MS1 gives tetragonal KRb2CsH4 (space group #123) a formation energy of -0.3 eV per atom.
DFT-LDA gives triclinic TlCdF6 (space group #2) a formation energy of -1.8 eV per atom.
DFT (r2SCAN) predicts that LaCu2Ni3 (space group P6/mmm) has a formation energy of -0.2 eV per atom. Measurements on LaCu2Ni3 (P6/mmm) find a formation enthalpy of -128.3 kJ/mol (298 K).
DFT-LDA gives tetragonal NiNbSi (space group #139) (remark: doubtful: it includes the strain energy of another functional's geometry) a formation energy of -0.7 eV per atom.
DFT (PBEsol) predicts that tetragonal Sn2GaAg (space group #123) has a formation energy of 0.0 eV per atom.
DFT (r2SCAN) gives tetragonal CuFr5O2Po (space group #123) a formation energy of -1.1 eV per atom.
DFT (PBEsol) gives tetragonal HfTiGe (space group #129) a formation energy of -0.5 eV per atom.
DFT (PBEsol) gives trigonal Zn3Be3SeTe5 (space group #156) a formation energy of -0.4 eV per atom.